First-principles data

When Ti substituting for Zr in C15 ZrV2 (space group Fd-3m) (12.5% Ti) is calculated with AM05 (remark: doubtful), the electronic density of states near the Fermi level (within about 0.4 eV) is 1.726 states/eV per atom.

We ran PBE+D3(BJ) on hafnium-site niobium in trigonal Hf1 S3 Se1 Ta1 (space group P3m1) (1 in 4) and found that its electronic density of states near the Fermi level (within about 0.4 eV) is 0.393 states/eV per atom.

We ran LDA on orthorhombic La1 Rb1 Si4 (space group C2221) and found that its electronic density of states near the Fermi level (within about 0.4 eV) is 0.291 states/eV per atom.

We ran LDA on a neutral tin vacancy (site 3 of 4) in triclinic Si1 Sn1 (space group P1) (32-atom cell) and found that its electronic density of states near the Fermi level (within about 0.4 eV) is 0.202 states/eV per atom.

When Sn substituting for As in Y2AsBr3 (space group P4/mmm) (1 in 4) is calculated with SCAN, the electronic density of states near the Fermi level (within about 0.4 eV) is 0.153 states/eV per atom.

We ran PBEsol on a neutral native boron interstitial in orthorhombic RuB2 (ruthenium diboride) (space group Pmmn) (24-atom cell) and found that its electronic density of states near the Fermi level (within about 0.4 eV) is 0.277 states/eV per atom.

We ran PBE on tin-site lead in hexagonal Cu2 Mg1 Sn1 (space group P63/mmc) (1 in 6) and found that its electronic density of states near the Fermi level (within about 0.4 eV) is 0.293 states/eV per atom.

We ran PBEsol on orthorhombic As4 Hf1 Zr1 (space group Pmn21) and found that its electronic density of states near the Fermi level (within about 0.4 eV) is 0.174 states/eV per atom.

We ran r2SCAN on rhombohedral Ag1 Ga1 O6 Sn2 (space group R3) and found that its electronic density of states near the Fermi level (within about 0.4 eV) is 0.042 states/eV per atom.

When a neutral tellurium vacancy (next to 1 Nb and 2 W) in a sheet of Nb1 Te4 W1 (36-atom cell) is calculated with r2SCAN+D3(BJ), the electronic density of states near the Fermi level (within about 0.4 eV) is 0.447 states/eV per atom.

When tantalum-site niobium in lacunar spinel GaTa4Se8 (25% Nb) is calculated with LDA (remark: doubtful), the electronic density of states near the Fermi level (within about 0.4 eV) is 0.404 states/eV per atom.

When tungsten-site antimony in orthorhombic Mo1 N2 W1 (space group Pmm2) (12.5% Sb) is calculated with TPSS, the electronic density of states near the Fermi level (within about 0.4 eV) is 0.484 states/eV per atom.